DFT results

We ran DFT-r2SCAN on In replacing Al in Fe3Al (triiron aluminide) (space group Fm-3m) (1 of 8 replaced) and found that its total spin moment ms of the cell is 57.03 μB and its largest single-site spin moment (m_max) is 2.547 μB.

We ran DFT (LDA) on a nanosheet of CdCl2 (cadmium(II) chloride) (space group P-4m2) (5-layer stack) and found that its CBM depth below vacuum is 4.71 eV.

We ran DFT-PBEsol on the (10-10) face of LaYO3 (lanthanum yttrium oxide) (space group R32) (film 6.9 angstroms in thickness) and found that its surface energy γ is 0.91 J m-2.

We ran DFT-r2SCAN on Ni2CoSi6 (100) (space group Immm) (film 7.6 angstroms in thickness) (remark: doubtful) and found that its N(E) within ~0.2 eV of EF is 0.233 states/eV per atom.

We ran r2SCAN+rVV10 on a neutral Li interstitial in InSc2N3 (space group P-3m1) (48-atom supercell, referenced to the pure elements) and found that its energy of formation is 2.62 eV.

We ran DFT-PBEsol on Ba replacing La in Ru3LaSi2 (space group P6/mmm) (1 of 6 replaced) (remark: doubtful) and found that its substitutional energy is 2.24 eV.

When a neutral W vacancy in hexagonal tungstic oxide (space group P6/mmm) (24-atom supercell) is calculated with DFT-PBEsol (remark: doubtful: the moment doesn't fit the electron count, so bands are partly filled on this k-mesh), the total spin moment ms of the cell is 2.667 μB and the largest single-site spin moment (m_max) is 0.278 μB.

When the (001) face of In (indium) (space group I-43d) (film 7.3 angstroms in thickness) is calculated with DFT-PBEsol, the E_vac − EF is 4.07 eV. As measured, In (tetragonal, I4/mmm) has a work function of 4.12 eV.